{"compound": "CdHgTe2", "space_group": "#84", "system": "Sb atom occupying a Te lattice site", "method": "the study of a defect (r2SCAN+rVV10, along one configuration coordinate)", "room-temperature width of the acceptor's emission band [eV]": 0.31, "defect's Huang-Rhys factor": 35.8}
{"compound": "AgLuSe2", "space_group": "#62", "system": "As atom occupying a Se lattice site", "method": "the study of a defect (r2SCAN, along one configuration coordinate)", "room-temperature width of the acceptor's emission band [eV]": 0.31, "defect's Huang-Rhys factor": 18.3}
{"compound": "Cu2LiPS4", "space_group": "#31", "system": "Ni atom occupying a Cu lattice site", "method": "the study of a defect (r2SCAN, along one configuration coordinate)", "room-temperature width of the acceptor's emission band [eV]": 0.28, "defect's Huang-Rhys factor": 5.8}
{"compound": "AlBe2Cd2Ag2BS8", "space_group": "#81", "system": "Pd atom occupying an Ag lattice site", "method": "the study of a defect (r2SCAN+rVV10, along one configuration coordinate)", "room-temperature width of the acceptor's emission band [eV]": 0.46, "defect's Huang-Rhys factor": 36.1}
{"compound": "GaZn2RbS4", "space_group": "#15", "system": "P atom occupying a S lattice site", "method": "r²SCAN", "room-temperature width of the acceptor's emission band [eV]": 0.38}
{"compound": "ThPI", "space_group": "#166", "system": "Si atom occupying a P lattice site", "method": "the study of a defect (r2SCAN+rVV10, along one configuration coordinate)", "room-temperature width of the acceptor's emission band [eV]": 0.35, "defect's Huang-Rhys factor": 46.6}
{"compound": "AlGaCu2O4", "space_group": "#164", "system": "N atom occupying an O lattice site", "method": "the study of a defect (r2SCAN, along one configuration coordinate)", "room-temperature width of the acceptor's emission band [eV]": 0.24}
{"compound": "BeZn2CdS4", "space_group": "#31", "system": "P atom occupying a S lattice site", "method": "the study of a defect (r2SCAN, along one configuration coordinate)", "room-temperature width of the acceptor's emission band [eV]": 0.35, "defect's Huang-Rhys factor": 10.0}
{"compound": "Al2CuLiTe4", "space_group": "#82", "system": "Ni atom occupying a Cu lattice site", "method": "the study of a defect (r2SCAN+rVV10, along one configuration coordinate)", "room-temperature width of the acceptor's emission band [eV]": 0.25, "defect's Huang-Rhys factor": 9.0}
{"compound": "BeMgTe2", "space_group": "#33", "system": "Sb atom occupying a Te lattice site", "method": "the study of a defect (r2SCAN+rVV10, along one configuration coordinate)", "room-temperature width of the acceptor's emission band [eV]": 0.29, "defect's Huang-Rhys factor": 7.3}
{"compound": "KCuHgHfO4", "space_group": "P2/m", "system": "Ni on Cu's site", "method": "the study of a defect (r2SCAN, along one configuration coordinate)", "room-temperature width of the acceptor's emission band [eV]": 0.40, "defect's Huang-Rhys factor": 6.7}
{"compound": "MgBe2S3", "space_group": "Cmc21", "system": "P on S's site", "method": "the study of a defect (r2SCAN, along one configuration coordinate)", "room-temperature width of the acceptor's emission band [eV]": 0.45, "defect's Huang-Rhys factor": 9.0}